Simulation summary

| Compound | Space group | System | Method | Remark | Result |
|---|---|---|---|---|---|
| the aqueous equilibrium [Ti(H2O)6]³⁺ + C6H5O7³⁻ ⇌ [Ti(C6H6O7)(OH)(H2O)2] + 3 H2O | - | ligand, in any protonation state: citrate | LC-ωPBE-D3(BJ)/SMD//B3LYP-D4 with no outer waters | the same calculation in ωB97M-V/SMD missed its lab check; the method's mean absolute error on like measurements is 10.4 log units | decadic logarithm of the complexation constant at 25 °C 34.9 |
| TaN | Fm-3m | free-standing 1.76 nm thick (100) film, 8 atomic layers | r2SCAN | - | electronic density of states at the Fermi energy, N(E_F) 0.360 states/(eV atom) |
| bare Cu(111) | - | surface Cu atom (bonded to 9 Cu, and to Mo of the adsorbate; 0.1 Å below the adsorbate-free surface's top heavy atom; Cu-Cu 2.42 to 2.58 Å, Cu-adsorbate Mo 2.39 Å) beside the adsorbed product of the step MoO2Cl2 → MoOCl2* + O*, coverage 1.14 per nm² | r2SCAN on r2SCAN+rVV10 geometries | not fully relaxed in its magnetic state; the product may have lower forms | Bader effective charge of copper in the ground state -0.21 e; Bader atomic charge q(Cu) in the core-hole final state, hole charge counted 0.29 e |
| rutile TiO2 | P42/mnm | W on Ti's site, charge 0, spin 1, about Cs symmetry | DD-PBE0 on HSE06 geometries | - | combined contribution of all oxygen atoms to the net spin magnetisation 0.20 electrons; combined contribution of all titanium atoms to the net spin magnetisation 1.21 electrons; combined contribution of all tungsten atoms to the net spin magnetisation 0.59 electrons |